{"compound": "wurtzite GaN", "space_group": "P63mc", "system": "Pt on Ga's site, charge +1, spin 1, about Cs symmetry, nucleus: Ga with 4 N at 1.93 to 1.96 Å, 3.18 Å from the atom with the most spin, mean of 2 alike", "method": "DFT-HSE06", "remark": "the ground state is unsure", "⁶⁹Ga nuclear quadrupole coupling eQV_zz/h [MHz]": 9.99, "η_EFG": 0.49, "∫(ρ↑ − ρ↓) dV over the atom's Voronoi cell [electrons]": 0.009, "d-orbital spin population in the atom's PAW sphere [electrons]": 0.006}